At the PBEsol level, L12 Ni3Ge (Pm-3m) (+2.4% uniaxial deformation along [111]) shows a mean Fermi velocity of 1.626 10⁵ m/s, a Drude plasma energy (mean over directions) of 1.735 eV, a Drude plasma energy (in the basal plane) of 1.745 eV, a Drude plasma energy (along c) of 1.714 eV, a resistivity times mean free path, ρλ (mean over directions) of 26.03 10⁻¹⁶ Ω m² and a resistivity times mean free path, ρλ (in the basal plane) of 25.37 10⁻¹⁶ Ω m².
According to PBEsol, hexagonal close-packed Y (remark: doubtful) has a mean Fermi velocity of 2.651 10⁵ m/s.
According to LDA, NiGa2 (P-3m1) (remark: doubtful) has a mean Fermi velocity of 6.389 10⁵ m/s.
At the r2SCAN level, RhNiTi2 (P4/mmm) (in the RhNiAl2 lattice) (remark: doubtful) shows a mean Fermi velocity of 3.221 10⁵ m/s.
At the PBEsol level, LaIn3 (Pm-3m) (remark: doubtful) shows a mean Fermi velocity of 5.798 10⁵ m/s.
At the PBEsol level, TaGa3 (I4/mmm) (remark: doubtful) shows a mean Fermi velocity of 3.749 10⁵ m/s, a Drude plasma energy (mean over directions) of 2.622 eV, a Drude plasma energy (along c) of 2.619 eV and a resistivity times mean free path, ρλ (along c) of 32.52 10⁻¹⁶ Ω m².
At the LDA level, D022 VAl3 (+4.5% uniaxial deformation along [110]) shows a mean Fermi velocity of 2.086 10⁵ m/s, an energy relative to the unstrained cell of 24.41 meV/atom and a uniaxial stress, positive in tension of 11.74 GPa.
At the PBE level, In2NSb (R3m) (remark: doubtful) shows a mean Fermi velocity of 4.734 10⁵ m/s.